rearranged form of amorphous Al2O3 with F, one impact of a neutral 15 eV Ar atom, incident along the normal, aimed at a point 0.1 Å from the highest Al atom, on a line that passes 0.84 Å from F 1.3 Å above the top and 0.10 Å from Al at the top, slab at 0 K / r2SCAN molecular dynamics (remark: not checked against measurements; one trajectory, not a mean; a learned potential made the glass) / number of original slab bonds still broken between the remaining atoms after relaxation: 2 / newly formed bond count in the slab among the atoms that remain, after relaxation: 2
amorphous SiO2 with 4.1 Si-CH3 per nm², one impact of a neutral 5 eV H atom, incident along the normal, aimed at a point 0.1 Å from the highest Si atom, on a line that passes 1.28 Å from H 1.7 Å above the top and 1.40 Å from C 0.8 Å above the top, slab at 0 K / r2SCAN molecular dynamics (remark: not checked against measurements; one trajectory, not a mean; a learned potential made the glass) / final number of broken substrate bonds: 0.00